First-principles data

Q: What does HSE06 on r²SCAN geometries give for an O atom (bonded to 2 In, 1 Ga and 1 Zn; to 3 In, 1 Ga and 1 Zn without the defect; 2.87 Å from the defect) at an O vacancy (charge 0; the missing O was bonded to 3 In and 1 Ga; nearest metals In at 1.8 Å, In at 2.0 Å, In at 2.2 Å, Ga at 2.4 Å and Ga at 3.3 Å) in amorphous InGaZnO4 (remark: such values missed their lab check; a learned potential made the glass)?
A: The ¹⁷O quadrupole coupling constant (C_Q) is 1.21 MHz.